VASP (PBEsol) run on CuGaSe2 with Be impurities at 10^16 cm⁻³, obtained under growth conditions of T = 950 °C, anion share 1 and Cu share 1 finished: chemical potential excess over saturation = -1.22 eV
HSE06 defect and phase energies in mass action run on crystal of GaSe grown at anion share 1 and a temperature of 600 °C, with cadmium doping of 10^17.5 per cm³ finished: chemical potential excess over saturation = 0.523 eV
HSE (33% exact exchange) defect energies with mass action run on CuGaS2 with Zn impurities at 10^20 cm⁻³, obtained under growth conditions of T = 950 °C, anion share 1 and Cu share 1 finished: chemical potential excess over saturation = -0.159 eV